an isolated Cu adatom on Ru(0001) covered with 0.25 ML of N was studied in r2SCAN+rVV10 (remark: this method missed its lab check on metal adatoms; the slab's magnetism may be an artefact; the added element's arrangement is assumed), where its adsorption energy referenced to the isolated gas-phase atom (negative if bound) equals -3.210 eV. Within PBEsol, a single Ru adatom on Cu(100) with In in a quarter of its top layer (remark: the same calculation in r2SCAN+rVV10 missed its lab check on metal adatoms; the adatom is metastable, as it's lower once it enters or rearranges the surface; the added element's arrangement is assumed) is found to have an adsorption energy referenced to the isolated gas-phase atom (negative if bound) of -4.452 eV.